Calculations on clinocervantite (antimony dioxide) with DFT (r2SCAN) yield a shortest Sb–O distance of 1.97 angstrom.

Calculations on La$_{3}$GeN in Pm$\bar{3}$m, No. 221 with r2SCAN+rVV10 yield a shortest La–N distance of 2.50 angstrom and a shortest La–Ge distance of 3.54 angstrom.

Calculations on CaLa$_{3}$Ge$_{2}$ in Pmc2$_{1}$, No. 26 with DFT (r2SCAN) yield a shortest La–Ge distance of 3.06 angstrom and a shortest Ca–Ge distance of 3.19 angstrom.

With DFT (r2SCAN), we obtain for LaAuOSe in P4bm a shortest La–O distance of 2.37 angstrom and a shortest Au–Se distance of 2.58 angstrom.

With r2SCAN+rVV10, we obtain for In$_{6}$ICl$_{5}$ in C2/m, No. 12 a shortest In–Cl distance of 2.92 angstrom and a shortest In–I distance of 3.41 angstrom.

With DFT (r2SCAN), we obtain for BaCuAgAs$_{2}$ in I$\bar{4}$m2, No. 119 a shortest Ag–As distance of 2.63 angstrom, a shortest Cu–As distance of 2.63 angstrom and a shortest Ba–As distance of 3.45 angstrom.

Calculations on AgVI$_{4}$ in C2/m, No. 12 with r2SCAN+U+rVV10 yield a shortest V–I distance of 2.81 angstrom and a shortest Ag–I distance of 2.89 angstrom.

Calculations on Ti2Cu2Zn in I4/mmm with DFT (r2SCAN) yield a shortest Cu–Zn distance of 2.55 angstrom and a shortest Ti–Cu distance of 2.66 angstrom.

With DFT (r2SCAN), we obtain for YScRh2 in P4/mmm a shortest Sc–Rh distance of 2.80 angstrom and a shortest Y–Rh distance of 2.95 angstrom.

Calculations on V3Cr3B8 in Pmm2 with DFT (r2SCAN) yield a B–B nearest-neighbor distance of 1.73 angstrom, a shortest Cr–B distance of 2.14 angstrom and a shortest V–B distance of 2.20 angstrom.

Calculations on Mn$_{4}$Co$_{3}$ in R$\bar{3}$, No. 148 with DFT (r2SCAN) yield a shortest Mn–Co distance of 2.45 angstrom and a Mn–Mn nearest-neighbor distance of 2.49 angstrom.

With DFT (r2SCAN), we obtain for LaAu$_{3}$Sb$_{2}$ in P$\bar{1}$, No. 2 a shortest Au–Sb distance of 2.73 angstrom and a shortest La–Au distance of 3.22 angstrom.